Computed values

[r²SCAN+D3(BJ)-ATM] LiScTi2O6 in No. 26, neutral titanium-on-scandium antisite (Ti_Sc), cell size N_atoms = 40: M_tot per cell = 1 μ_B, highest spin moment of any atom = 0.673 μ_B
[PBEsol] YGaGe in No. 156, neutral vacant germanium site (Va_Ge), 24-atom host supercell, chemical potentials taken from the elemental phases: ΔEf = 0.60 eV